Calculated properties

GGA-PBEsol run on TcRh3 [No. 194] finished: formation enthalpy = -0.1 eV/atom
r²SCAN+rVV10 run on NaAuZn [No. 62] finished: formation enthalpy = -0.3 eV/atom